RPBE predicts that the (116) surface of NbGa2 (space group I41/amd) has a hydrogen adsorption energy calculated with the RPBE functional of -0.23 eV, a nitrogen adsorption energy calculated with the RPBE functional of -0.73 eV and a RPBE adsorption energy of H relative to that of N of 0.501 eV.

RPBE gives the (100) surface of ZrRh3B (space group Pm-3m) a hydrogen adsorption energy calculated with the RPBE functional of -0.51 eV, a sulfur adsorption energy calculated with the RPBE functional of -2.80 eV and a RPBE adsorption energy of H relative to that of S of 2.30 eV.

RPBE predicts that MoB (space group I41/amd) has a hydrogen adsorption energy calculated with the RPBE functional of -0.116 eV.

RPBE gives the (0001) surface of MgZr3Ni8 (space group R3m) a hydrogen adsorption energy calculated with the RPBE functional of -0.61 eV, a sulfur adsorption energy calculated with the RPBE functional of -2.32 eV and a RPBE adsorption energy of H relative to that of S of 1.71 eV.

RPBE gives the spinel magnesium scandium selenide (110) surface a hydrogen adsorption energy calculated with the RPBE functional of 0.70 eV.

RPBE predicts that the (101) surface of KIn2Bi3 (space group P-421m) (remark: relaxed again to a volume 11% larger than its try's) has a hydrogen adsorption energy calculated with the RPBE functional of -0.01 eV, an OH adsorption energy using the revised PBE functional of Hammer, Hansen and Nørskov of -0.22 eV and a difference in adsorption energy (H minus OH) calculated with the RPBE functional of 0.21 eV.

RPBE gives the HfCu2 (10-11) surface (space group P6/mmm, no. 191) a hydrogen adsorption energy calculated with the RPBE functional of -0.474 eV.

RPBE predicts that the NaPt3B (0001) surface (space group P6/mmm, no. 191) has a hydrogen adsorption energy calculated with the RPBE functional of -0.46 eV, a sulfur adsorption energy calculated with the RPBE functional of -1.513 eV and a RPBE adsorption energy of H relative to that of S of 1.06 eV.

RPBE gives the ZrTiTe3 (10-1) surface (space group P2_1/m, no. 11) a hydrogen adsorption energy calculated with the RPBE functional of 0.42 eV.

RPBE predicts that the LaZn3As3 (100) surface (space group Pnma, no. 62) has a hydrogen adsorption energy calculated with the RPBE functional of 0.78 eV.

RPBE gives the ScZr4N5 (001) surface (space group I4/m, no. 87) (slab: large) a hydrogen adsorption energy calculated with the RPBE functional of -0.01 eV.

RPBE gives the Zr3O2 (11-23) surface (space group R-3c, no. 167) a hydrogen adsorption energy calculated with the RPBE functional of -0.995 eV.

RPBE gives A15 Nb3Ga a hydrogen adsorption energy calculated with the RPBE functional of -0.93 eV.

RPBE gives Ta5Nb2 (space group I4/mmm, no. 139) (remark: −0.87 eV and −0.86 eV on other faces) a hydrogen adsorption energy calculated with the RPBE functional of -0.54 eV.

RPBE predicts that the nickel orthotitanate (100) surface (space group Fd-3m, no. 227) has a hydrogen adsorption energy calculated with the RPBE functional of -0.50 eV, an OOH adsorption energy using the revised PBE functional of Hammer, Hansen and Nørskov of 3.609 eV and a difference in adsorption energy (H minus OOH) calculated with the RPBE functional of -4.11 eV.

RPBE gives the (10-11) surface of Ni3Se8 (space group R-3) a hydrogen adsorption energy calculated with the RPBE functional of 0.055 eV, a CO adsorption energy using the revised PBE functional of Hammer, Hansen and Nørskov of -0.24 eV and a difference in adsorption energy (H minus CO) calculated with the RPBE functional of 0.29 eV.

RPBE predicts that the Ti2InN (10-10) surface (space group P6_3/mmc, no. 194) has a hydrogen adsorption energy calculated with the RPBE functional of -0.38 eV, an OH adsorption energy using the revised PBE functional of Hammer, Hansen and Nørskov of -1.19 eV and a difference in adsorption energy (H minus OH) calculated with the RPBE functional of 0.81 eV.

RPBE predicts that Sc3Ni2 (space group P4/mbm, no. 127) (slab: large) has a hydrogen adsorption energy calculated with the RPBE functional of -0.84 eV.

RPBE gives the (010) surface of α-TiO (space group C2/m) a hydrogen adsorption energy calculated with the RPBE functional of -0.582 eV.

RPBE predicts that the Ag2Al2TeS3 (101) surface (space group C2, no. 5) has a hydrogen adsorption energy calculated with the RPBE functional of 0.29 eV.

RPBE predicts that the BaPd2Zn2 (111) surface (space group Fddd, no. 70) has a hydrogen adsorption energy calculated with the RPBE functional of -0.21 eV.

RPBE gives the Sc2BC2 (001) surface (space group I4/mmm, no. 139) (slab: large) a hydrogen adsorption energy calculated with the RPBE functional of 0.00 eV.

RPBE predicts that the YCu4Ge2 (211) surface (space group P4_2/mnm, no. 136) has a hydrogen adsorption energy calculated with the RPBE functional of -0.21 eV, an OH adsorption energy using the revised PBE functional of Hammer, Hansen and Nørskov of -0.86 eV and a difference in adsorption energy (H minus OH) calculated with the RPBE functional of 0.65 eV.

RPBE predicts that Ta2Nb5Ir (space group I4/mmm, no. 139) has a hydrogen adsorption energy calculated with the RPBE functional of -0.853 eV.

RPBE gives the Sr3Pt2Zn3 (010) surface (space group Cmcm, no. 63) a hydrogen adsorption energy calculated with the RPBE functional of -0.17 eV, a CO adsorption energy using the revised PBE functional of Hammer, Hansen and Nørskov of -0.67 eV and a difference in adsorption energy (H minus CO) calculated with the RPBE functional of 0.50 eV.

RPBE gives the Tb2RuGe2 (010) surface (space group C2/m, no. 12) a hydrogen adsorption energy calculated with the RPBE functional of -0.96 eV.

RPBE gives the CaGa (0001) surface (space group R-3m, no. 166) a hydrogen adsorption energy calculated with the RPBE functional of -0.44 eV, an oxygen adsorption energy calculated with the RPBE functional of -2.32 eV and a RPBE adsorption energy of H relative to that of O of 1.88 eV.

RPBE predicts that the Ga2GeTe (110) surface (space group I-42d, no. 122) has a hydrogen adsorption energy calculated with the RPBE functional of 0.33 eV.

RPBE gives the CaPd4Ge2 (211) surface (space group P4_2/mnm, no. 136) a hydrogen adsorption energy calculated with the RPBE functional of -0.26 eV, an oxygen adsorption energy calculated with the RPBE functional of -0.14 eV and a RPBE adsorption energy of H relative to that of O of -0.11 eV.

RPBE gives the L11 PtCu (01-12) surface a hydrogen adsorption energy calculated with the RPBE functional of -0.48 eV, an OOH adsorption energy using the revised PBE functional of Hammer, Hansen and Nørskov of 3.88 eV and a difference in adsorption energy (H minus OOH) calculated with the RPBE functional of -4.36 eV.

RPBE predicts that the Ni5GeSi (113) surface (space group P4/mmm, no. 123) has a hydrogen adsorption energy calculated with the RPBE functional of -0.80 eV, an OH adsorption energy using the revised PBE functional of Hammer, Hansen and Nørskov of -0.41 eV and a difference in adsorption energy (H minus OH) calculated with the RPBE functional of -0.39 eV.

RPBE predicts that the MoGa2 (010) surface (space group Cmcm, no. 63) has a hydrogen adsorption energy calculated with the RPBE functional of -0.07 eV, an OH adsorption energy using the revised PBE functional of Hammer, Hansen and Nørskov of 0.318 eV and a difference in adsorption energy (H minus OH) calculated with the RPBE functional of -0.39 eV.